Calculated properties

MgRuGe (P4/nmm)
functional: DFT-r2SCAN
theoretical density: 6.36 g cm⁻³
atomization energy per atom: 4.33 eV per atom
total density of states (TDOS) at E_F: 0.307 per eV per atom

V₂O₅ (P1̄)
functional: DFT-r2SCAN
theoretical density: 3.35 g cm⁻³
atomization energy per atom: 5.80 eV per atom
expt.: V2O5 (Pmmn): density 3.357 g/cm³, cohesive energy 5.68 eV per atom (atomization enthalpy at 298 K, from measured heats, thermochemical cycle)

LiSi₈ (R3m)
functional: DFT-r2SCAN
theoretical density: 2.32 g cm⁻³
atomization energy per atom: 4.25 eV per atom
total density of states (TDOS) at E_F: 0.267 per eV per atom

TiFeB (P-62m)
functional: DFT-r2SCAN
theoretical density: 6.30 g cm⁻³
E_compound − E_competing phases: 74 meV per atom
atomization energy per atom: 5.77 eV per atom
total density of states (TDOS) at E_F: 0.29 per eV per atom

NH₄NaI₂ (F4̄3m)
functional: r2SCAN+rVV10
theoretical density: 3.37 g cm⁻³
E_compound − E_competing phases: 59 meV per atom
atomization energy per atom: 2.96 eV per atom

Y₂Ti₃MoO₁₂ (P1̄)
functional: DFT-r2SCAN
theoretical density: 4.89 g cm⁻³
E_compound − E_competing phases: 0 meV per atom
atomization energy per atom: 6.73 eV per atom

TlNbOCl₄ (C2)
functional: r2SCAN+rVV10
theoretical density: 4.53 g cm⁻³
E_compound − E_competing phases: -9 meV per atom
atomization energy per atom: 4.26 eV per atom

BiNbO₄ (C2/c)
functional: DFT-r2SCAN
theoretical density: 7.69 g cm⁻³
E_compound − E_competing phases: 18 meV per atom
atomization energy per atom: 5.63 eV per atom
expt.: BiNbO4 (phase not stated): density 7.297 g/cm³ (from XRD lattice parameters)

YCo3B2 (P6/mmm), no spin
functional: DFT-r2SCAN
theoretical density: 7.46 g cm⁻³
atomization energy per atom: 5.50 eV per atom
total density of states (TDOS) at E_F: 0.55 per eV per atom

Bi(TeO₃)F (P2₁/m)
functional: DFT-r2SCAN
theoretical density: 5.98 g cm⁻³
E_compound − E_competing phases: 35 meV per atom
atomization energy per atom: 3.81 eV per atom

rock salt YS (Fm3̄m)
functional: DFT-r2SCAN
theoretical density: 4.76 g cm⁻³
E_compound − E_competing phases: -28 meV per atom
atomization energy per atom: 5.80 eV per atom
total density of states (TDOS) at E_F: 0.45 per eV per atom
expt.: density 4.83 g/cm³

SrLaNi₃As₃O (P4/nmm)
functional: DFT-PBEsol
theoretical density: 6.97 g cm⁻³
total density of states (TDOS) at E_F: 0.47 per eV per atom